DFT results

According to GFN1-xTB (tight binding), WMo3Se8 (P-6m2) (-3% biaxial strain in the (0001) plane) (remark: doubtful: it relaxed to a cell whose proportions differ from the given one's by over 8%) has a computed bandgap energy of 0.98 eV.

According to GW (G0W0 from HSE06), the sodium aluminum gallium oxide Na4AlGa3O8 (P1, triclinic) has a computed Eg^dir of 6.299 eV.

At the MACE-MPA-0+D3(BJ) (machine-learned potential) level, SrMnSeO6 (P312, trigonal) shows a bulk modulus of 103 GPa.

At the EAM (force field) level, Co4AgNiAl2 (Cmmm) shows an arithmetic mean of the Voigt and Reuss shear moduli of 39.97 GPa, an E_VRH of 107.1 GPa, a polycrystalline Poisson's ratio ν (Hill average) of 0.340, a polycrystalline longitudinal sound velocity of 4.823 km s⁻¹, a transverse acoustic velocity vT in polycrystalline form of 2.375 km s⁻¹ and a Debye temperature from elastic constants of 334.5 K.